First-principles data

[r2SCAN+rVV10] otherwise H-terminated Si(001)-(2×1) with rebonded SB steps, reaction GeH4(g) → GeH3* + H* (dissociative adsorption) at two neighbouring rebonded atoms at a step's foot (bare Si and bare Si), 4.73 nm² simulation cell (remark: not checked against measurements): energy of adsorption before reaction, with negative values for bound states = -0.15 eV, reaction energy at the most stable site found, from separated reactants to product = -2.62 eV
[RPBE//r2SCAN+rVV10] hydroxylated α-cristobalite SiO₂(101) with 4.9 single silanols per nm², reaction O-HfI3* + NH3 → O-HfI2(NH2)* + HI (co-reactant's ligand exchange; following O-H* + HfI4 → O-HfI3* + HI; the grafted Hf is bonded to one O and one OH of the surface), 1.63 nm² simulation cell (remark: not checked against measurements): energy of adsorption before reaction, with negative values for bound states = -0.73 eV, energy of reaction between isolated reactants and isolated products = 0.58 eV, reaction energy ΔE, separated reactants → separated products, at the most favorable site found = 0.48 eV, reaction energy from separated reactants to adsorbed products, before desorption = 0.52 eV, desorption energy of the gaseous product = 0.07 eV